| Compound | Space group | Case | Theory | Magnetic moment [μB/atom] | measured |
|---|---|---|---|---|---|
| CrI₆LiRb₂ | P3̄m1 | -2.25% biaxial strain parallel to (0001) | AM05+U+SOC | 0.30 | - |
| Ga₂Mn | P4/mmm | - | WC | 0.47 | - |
| MnPd3Ag4 | Immm | spins ferromagnetic | optB88-vdW | 0.57 | - |
| C₁₄H₂₂CuN₄ | P1̄ | P = 0.5 GPa | DFT (LDA) | 0.02 | - |
| BaVAs2O8 | C2/m | - | DFT (r2SCAN) | 0.08 | - |
| Cr₂Pd₃Pt₃ | Fmmm | ferromagnetic (100) planes stacked antiferromagnetically | DFT (PBEsol) | 0.00 | - |
| Cu₂NiO₄Sn | P2/m | ↑↓↑↓ spin order | HSEsol | 0.00 | - |
| L12 Fe₃Pt | - | - | DFT (r2SCAN) | 2.29 | saturation moment per atom = 2.2 μB (Cu3Au (L1_2) type, ordered, extrapolated to 0 K, magnetization) |